Within r2SCAN, an O atom (bonded to 3 Ga; 2.31 Å from the defect) at an O vacancy holding one H (charge -1; as H on metal; the missing O was bonded to 4 Ga; nearest metals Ga at 1.7 Å, Ga at 2.0 Å, Ga at 2.2 Å, Ga at 2.2 Å and Ga at 3.3 Å) in amorphous indium-gallium oxide (1:2 In:Ga) (remark: such values missed their lab check; a learned potential made the glass; it may ionize in a larger cell; metals trap two of the electrons, and in HSE06 such forms are almost never as stable as charge +1) is found to have a quadrupole coupling C_Q of ¹⁷O of 4.88 MHz and a field-gradient asymmetry η of 0.25.
Within r2SCAN+rVV10, the reaction Zr-O + NH3 → Zr-NH2 + H-O of one molecule with one Zr-O bond in ZrO2 glass (at one 2.05 Å bond picked as typical, with the attacked Zr bonded to 7 O, and the leaving O to 3 Zr at angles of 98° and 140° to the bond) (remark: this method missed its lab check on reaction energies; a learned potential made the glass; other bonds change too; the search is unsure in glasses with a metal; the attacked bond doesn't fully break; includes a lasting rearrangement of the glass) is found to have a reaction energy (from the free gas and the empty glass, negative if favourable) of 1.83 eV.
Within PBEsol, a manganese interstitial in diamond-cubic Ge (in the lowest form on its migration path) (remark: the same calculation in r2SCAN missed its lab check) is found to have a relaxation volume (charge +2, Fermi level at the valence band top) of 13.3 Å³ and a relaxation volume (charge +2, Fermi level at the conduction band bottom) of 27.5 Å³.
A Ga atom (neighbours O at 1.79, 1.85, 1.86 and 1.99 Å; nearest metal Zn at 2.88 Å; 2.07 Å from the defect) at an O vacancy (charge +2; the missing O was bonded to 1 In, 1 Ga and 1 Zn; nearest metals Ga at 2.1 Å, Zn at 2.1 Å, In at 2.3 Å, In at 3.7 Å and In at 3.8 Å) in amorphous In-Ga-Zn oxide (In:Ga:Zn = 2:1:1) was studied in r2SCAN (remark: not checked against measurements; a learned potential made the glass; without the cell's charged background, about 0.2 eV higher per unit of positive charge; with the core hole its sign may differ), where its initial-state Ga 1s binding-energy shift (relative to its element's mean in the defect-free film) equals 0.79 eV and its initial-state Ga 1s binding-energy shift (relative to the same atom without the defect) equals 1.09 eV.
Within transition-state theory on optB88-vdW//r2SCAN+rVV10, the reaction aniline → C6H6N* + H* (by C-H scission, on the surface's metal atoms) on Ru(0001), with a quarter layer of O in hcp hollows (2×2) (1.01 nm² cell, gas at 10 Pa) (remark: r2SCAN+rVV10 missed its lab check on sticking probabilities; assumes that the H is carried off) is found to have a log10 of the net rate per site in s⁻¹, ignoring competing reactions (150 °C) of -0.1, a log10 of the net rate per site in s⁻¹, ignoring competing reactions (250 °C) of 2.3, a log10 of the net rate per site in s⁻¹, ignoring competing reactions (350 °C) of 2.7 and a log10 of the net rate per site in s⁻¹, ignoring competing reactions (450 °C) of 2.3.
A Ga atom (bonded to 4 O; 3.35 Å from the defect) at interstitial H (charge +1; as a hydroxyl; nearest metals Ga at 2.4 Å, Zn at 2.5 Å, Zn at 2.7 Å, Zn at 2.7 Å and Zn at 3.2 Å) in amorphous InGaZnO4 of low density (4.75 g/cm³) was studied in LAK on r2SCAN geometries (remark: such values missed their lab check; a learned potential made the glass), where its quadrupole coupling C_Q of ⁷¹Ga equals 27.7 MHz.
The reaction O-H* + Mo(MeCp)(CO)2(NO) → O-Mo(CO)2(NO)* + MeCpH (Mo(MeCp)(CO)2(NO) = dicarbonyl(methylcyclopentadienyl)(nitrosyl)molybdenum) on a-Al2O3 with a surface OH coverage of 7.2 per nm² (1.11 nm² cell, gas at 10 Pa) was studied in transition-state theory on ωB97M-V//r2SCAN+rVV10 (remark: r2SCAN+rVV10 missed its lab check on sticking probabilities; a higher saddle may lie on the way; crowded by its periodic images; one patch of a glass that a learned potential made; the slab has a lower form; with estimated vibrations), where its log10 of the net rate per site in s⁻¹, ignoring competing reactions (150 °C) equals -10.0, its log10 of the net rate per site in s⁻¹, ignoring competing reactions (250 °C) equals -8.0, its log10 of the net rate per site in s⁻¹, ignoring competing reactions (350 °C) equals -7.0 and its log10 of the net rate per site in s⁻¹, ignoring competing reactions (450 °C) equals -6.3.
An O atom (bonded to 1 Ga and 2 Zn; 2.71 Å from the defect) at an O vacancy (charge +2; the missing O was bonded to 2 Ga and 1 Zn; nearest metals Ga at 1.9 Å, Ga at 2.0 Å, Zn at 2.2 Å, Zn at 3.1 Å and Ga at 3.2 Å) in amorphous gallium-zinc oxide (1:1 Ga:Zn) was studied in LAK on r2SCAN geometries (remark: such values missed their lab check; a learned potential made the glass), where its quadrupole coupling C_Q of ¹⁷O equals 4.39 MHz.
Within r2SCAN+rVV10, the band of the scissor of NH2 bonded to Si (9 modes per cell) on β-Si3N4(0001) surface terminated with 6.0 NH2 and 6.0 NH per nm² (1.5 nm² cell) (remark: not checked against measurements) is found to have an infrared intensity (per cell, field normal to the surface) of 290 km/mol.
Within HSE06, F occupying the oxygen site in amorphous 1:1:4 In-Ga-Zn oxide (at an O site originally bonded to Ga at 1.86 Å, Zn at 2.06 Å, In at 2.09 Å, Fermi level at the conduction band minimum, against ½F2 and ½O2) (remark: a learned potential made the glass; not checked against measurements; one site in one model; may include the glass's own relaxation) is found to have a formation energy (charge +1) of -1.10 eV.
dissociation of adsorbed AlHF2 into AlF2* and H* on Al-terminated RuAl(100) was studied in optB88-vdW//rev-vdW-DF2 (remark: the same calculation in rev-vdW-DF2 missed its lab check), where its activation barrier from the adsorbed reactant equals 1.14 eV and its energy of the transition state relative to the gas-phase reactant equals -1.34 eV.
Within optB88-vdW//rev-vdW-DF2, amidinate ligand loss Al(Me-amd)(C2H5)* → Al(C2H5)* + Me-amd* on mixed Al/Rh-terminated RhAl(110) (Me-amd: N,N'-dimethylacetamidinate) (remark: the same calculation in rev-vdW-DF2 missed its lab check) is found to have an activation barrier from the adsorbed reactant of 0.43 eV.
A sulfur dopant on an oxygen site in Si2ON2 (#36) (in the growth that favours it most, with chemical potentials relative to the elements of -1.14 eV for S and -4.66 eV for O) was studied in r2SCAN with HSE06 band edges (remark: not converged with the cell's size; an unsure finite-size correction; not checked against measurements), where its formation energy with Fermi level at valence band top (charge +2) equals 0.56 eV and its formation energy with Fermi level at valence band top (charge -3) equals 19.70 eV.
Within harmonic transition-state theory on rev-vdW-DF2, *SiI3N(C(CH3)(NCH3))(CH3) → *Me-amd + *SiI3 on NiSi2(111) (Si-term.) (Me-amd: N,N'-dimethylacetamidinate) (remark: this method missed its lab check on barriers; only an estimate, as no saddle converged) is found to have a log10 of the backward rate constant in s⁻¹ (300 °C, per site at unit coverages) of -0.5 and a log10 of the reaction probability per collision from the gas (300 °C) of -1.8.
perovskite SrHfO3 ((001) film at +3% biaxial strain, space group Pnma, pseudocubic axes a ≤ b, single domain at 0 K and fixed strain) was studied in r2SCAN+rVV10 with PBEsol's Born charges and ε∞ (remark: not checked against measurements), where its lowest principal static permittivity equals 25.4, its middle principal static permittivity equals 37.5 and its highest principal static permittivity equals 72.8.
The gold–vacancy pair moving on the titanium sublattice in alpha-Ti (path: the lowest for long-range travel within one plane) was studied in r2SCAN, where its migration barrier equals 0.97 eV.